amorphous CaMgSi2O6, reaction Mg-O + HF → Mg-F + H-O of one molecule with one Mg-O bond, at one 1.92 Å bond picked for a low transition state, with the attacked Mg bonded to 5 O, and the leaving O to 1 Si, 1 Mg and 1 Ca at angles of 119° and 131° to the bond, before the molecule comes by r2SCAN+rVV10 (remark: a learned potential made the glass) → Bader atomic charge Q of the attacked magnesium centre 1.69 e, Bader charge of the leaving oxygen -1.60 e